Computed values

When monoclinic Co₃FeMnNi₃ (C2/m) is calculated with MACE-MPA-0 (machine-learned potential), the shear modulus (VRH average) is 94.43 GPa, the polycrystalline Young's modulus (Hill) is 242.5 GPa, the Hill-averaged Poisson ratio is 0.284, the polycrystalline longitudinal elastic wave velocity v_l is 6.060 km/s, the aggregate shear-wave velocity V_S is 3.328 km/s and the Debye temperature (elastic) is 492.4 K. When tetragonal Ag₂BeS₄Sn (I4̄) is calculated with PET-OMat-S (machine-learned potential), the shear modulus (VRH average) is 20.93 GPa, the polycrystalline Young's modulus (Hill) is 56.24 GPa, the C11 is 82.27 GPa, the C12 is 52.97 GPa, the C13 is 49.76 GPa and the C33 is 72.33 GPa. We ran PET-OMAD-S+D3(BJ) (machine-learned potential) on rhombohedral AsMg₂SbSe₆ (R3) and found that its shear modulus (VRH average) is 22.17 GPa, its polycrystalline Young's modulus (Hill) is 54.82 GPa, its Γ-point frequency of the computational cell's topmost phonon branch is 299.0 cm⁻¹, its excess enthalpy over a mechanical mixture of R3̄ MgSbSe₃ and R3̄ MgAsSe₃ is 0.828 meV/atom and its Hill-averaged Poisson ratio is 0.237. We ran MACE-MPA-0 (machine-learned potential) on tetragonal Cr₂Pd₅Pt (I4/mmm) (remark: not the ground state) and found that its shear modulus (VRH average) is 79.43 GPa, its polycrystalline Young's modulus (Hill) is 206.4 GPa, its Γ-point frequency of the computational cell's topmost phonon branch is 233.0 cm⁻¹, its excess enthalpy over a mechanical mixture of Pm3̄m CrPt₃ and Pm3̄m CrPd₃ is -11.05 meV/atom, its Hill-averaged Poisson ratio is 0.299 and its polycrystalline longitudinal elastic wave velocity v_l is 4.923 km/s.